IrRuLaBa3O9 (space group P6_3mc), Ir-193 Moessbauer spectrometry by r²SCAN => isomer shift (IS) at the Ir site relative to Ir metal -0.58 mm/s
YSr2NaF8 (space group I-4m2) by r²SCAN => n-type DOS effective mass 0.55 m_e, Nc at 300 K 1e+19 cm^-3, energy of the next conduction band above the lowest one 0.62 eV, valence-band hole effective mass 3.8 m_e, m*_DOS,h 4.2 m_e, valence band effective density of states Nv at 300 K 2.1e+20 cm^-3
YMgPt (space group Pnma) by r²SCAN => computed Eg^SOC 0.00 eV
Ga2Co (space group Fddd) by r²SCAN => average QTAIM atomic volume of Co 12.6 Å3, average QTAIM atomic volume of Ga 14.8 Å3
Zn5MgSc2 (space group Amm2) by r²SCAN => Im ε_inter at ħω = 0.5 eV 81, Im ε_inter at ħω = 0.75 eV 45, Im ε_inter at ħω = 1 eV 35, Im ε_inter at ħω = 1.25 eV 27, Im ε_inter at ħω = 1.5 eV 22, Im ε_inter at ħω = 2 eV 15
YCu2Si2 (space group I4/mmm) by r²SCAN => number of electrons in occupied 4d states per Y atom 2.3, Y 4d-band center vs. EF (occupied states) -2.98 eV, number of electrons in occupied 3d states per Cu atom 9.7, Cu 3d-band center vs. EF (occupied states) -3.91 eV, number of electrons in occupied 3p states per Si atom 3.3, Si 3p-band center vs. EF (occupied states) -3.71 eV
CuIr2Sc4 (space group R-3m) by r²SCAN => mean imaginary dielectric constant ε₂ due to interband transitions at wavelengths of 800 to 2500 nm 22
ThCs2Cl4F2 (space group C2/m) by r²SCAN+rVV10 => number of electrons in occupied 5p states per Cs atom 6.0, band center ε_5p − E_VBM of occupied Cs states -5.50 eV, number of electrons in occupied 6d states per Th atom 1.4, band center ε_6d − E_VBM of occupied Th states -2.08 eV, number of electrons in occupied 5f states per Th atom 0.6, band center ε_5f − E_VBM of occupied Th states -1.42 eV
Al8NbZr3 (space group R3m) by r²SCAN => CIELAB lightness L* 78, CIE a* 1, b* 1, chroma (C*ab) 2
Bi4Ag3SrBa2 (space group P-4m2) by r²SCAN+rVV10 => number of electrons in occupied 6p states per Bi atom 4.2, Bi 6p-band center vs. EF (occupied states) -2.23 eV
CaPtSi (space group P213) by r²SCAN => CIELAB lightness L* 78, CIE a* 3, b* 2, chroma (C*ab) 4
cesium hydride (space group Cmcm) by r²SCAN+rVV10 => n-type DOS effective mass 0.71 m_e, Nc at 300 K 1.5e+19 cm^-3, energy of the next conduction band above the lowest one 0.67 eV, valence-band hole effective mass 0.91 m_e, m*_DOS,h 1.7 m_e, valence band effective density of states Nv at 300 K 5.6e+19 cm^-3
SrNi2B2 (space group Cmcm) by r²SCAN => volume per atom 15.0 A^3/atom
Ru7Mo (space group P-6m2), Ru-99 Moessbauer spectrometry by r²SCAN => site-averaged isomer shift δIS (rel. to Ru metal) 0.04 mm/s
U2CaBa3O9 (space group P-3m1) by r²SCAN+U => number of electrons in occupied 5p states per Ba atom 5.9, band center ε_5p − E_VBM of occupied Ba states -12.70 eV, number of electrons in occupied 6d states per U atom 1.7, band center ε_6d − E_VBM of occupied U states -4.07 eV, number of electrons in occupied 5f states per U atom 2.6, band center ε_5f − E_VBM of occupied U states -1.68 eV
Na5CuO2(CO3) (space group Pmm2) by r²SCAN => dNN(C–O) 1.29 angstrom, dNN(Cu–O) 1.79 angstrom, dNN(Na–O) 2.22 angstrom